1. Al1 Cu7 [Fm-3m], Al-site Pb (Pb_Al), 1 of 4 replaced: BEEF-vdW substitution energy 1.94 eV
2. Ag1 La1 Pb1 (11-20) [P63mc], 7.3 Å thick: GGA-PBEsol work function φ 3.81 eV
3. Cd3 S2 Te1 [Fdd2], S-site Se (Se_S) (site 3 of 3), 1 of 8 replaced: r²SCAN calculated widest gap in the density of states around EF 1.167 eV, calculated energy separation between the highest filled and lowest empty states 1.167 eV
4. BaPtO3 [P63mc]: TPSS calculated band gap Eg 2.23 eV